Computed values

Task: estimate the r2SCAN meta-GGA result for AsGeLaNi2 (#129).
Answer: quadrupole coupling size (Ge) 51.3 MHz, highest NQR line (Ge) 8.56 MHz, field gradient Vzz (As) 3.30 ×10²¹ V/m², field gradient's asymmetry (As) 0.00, quadrupole coupling size (As) 24.8 MHz and highest NQR line (As) 12.4 MHz

Q: What does r2SCAN+rVV10 give for Cs2RbMgCl5 (Immm)?
A: The quadrupole coupling size (Rb) is 9.87 MHz, the highest NQR line (Rb) is 5.12 MHz, the field gradient Vzz (Mg) is 0.067 ×10²¹ V/m², the field gradient's asymmetry (Mg) is 0.33, the quadrupole coupling size (Mg) is 0.324 MHz and the highest NQR line (Mg) is 0.095 MHz.

Task: estimate the r2SCAN meta-GGA result for BiO6SbTe (#163).
Answer: quadrupole coupling size (Sb) 67.0 MHz, highest NQR line (Sb) 20.1 MHz, field gradient Vzz (Te) 3.07 ×10²¹ V/m², field gradient's asymmetry (Te) 0.00, field gradient Vzz (O) -9.13 ×10²¹ V/m² and field gradient's asymmetry (O) 0.49

Q: What does r2SCAN meta-GGA give for Ba2Cu6GaSi (#166)?
A: The quadrupole coupling size (Cu) is 18.1 MHz, the highest NQR line (Cu) is 9.57 MHz, the field gradient Vzz (Ga) is -1.63 ×10²¹ V/m², the field gradient's asymmetry (Ga) is 0.00, the quadrupole coupling size (Ga) is 6.76 MHz and the highest NQR line (Ga) is 3.38 MHz.